Calculated properties

Q: What does BLYP give for rhombohedral KNbO3 (space group R3m) (shear strain of +4.5% between the [11-20] and [1-100] directions)?
A: The calculated band-gap energy is 2.1 eV.

Q: What does GW (G0W0 from HSE06) give for B2NP (space group R3m) (+1.5% biaxial strain in the (10-10) plane)?
A: The calculated band-gap energy is 1.2 eV.